Calculated properties

SrGa4Se7 (space group Pmn21)
functional: r2SCAN+rVV10
κL along a at 300 K (BTE, r2SCAN): 0.59 W/m-K
b-axis κl at T = 300 K obtained by solving the BTE with the r²SCAN functional: 1.21 W/m-K
κph ∥ c (300 K, BTE, r2SCAN): 1.09 W/m-K
thermal-conductivity-weighted median phonon mean free path at 300 K from r2SCAN BTE calculations: 18.8 nm
isotopically pure average lattice thermal conductivity at 300 K (r2SCAN, BTE): 0.98 W/m-K
proportion of heat-carrying phonon scattering due to four-phonon interactions in an r2SCAN BTE calculation at 300 K: 14.8 %

Re2N (space group P-31m)
functional: r²SCAN
magnetization M: 0.00 Bohr magnetons per atom

Sc3SiSe2 (space group C2/c)
functional: r²SCAN
crystallographic density Dx: 4.33 g/cm3
energy above the lowest-energy combination of other phases: -4 meV atom⁻¹
atomisation energy per atom: 5.18 eV per atom
electronic DOS g(EF): 0.31 per eV per atom

ZnAlPS (space group R3m)
functional: HSE06
atomic volume: 20.2 Å³/atom